Simulation summary

Formula & Case & Functional & Remark & Shortest bond length Cl-Zr (to the surface) [Å] & Longest bond length Cl-Zr (to the surface) [Å] & Height above the adsorbate-free surface's top heavy atom [Å] \\
\hline
ZrO2(-111) (monoclinic, clean surface) & Cl atom (bonded to 2 Zr of the surface) of reacted Si2Cl6 (split into Cl4Si2 (on O and Zr) and 2 × Cl (on Zr)), coverage 0.75 per nm² & r2SCAN+rVV10 & other products may be lower & 2.59 & 2.98 & 0.9 \\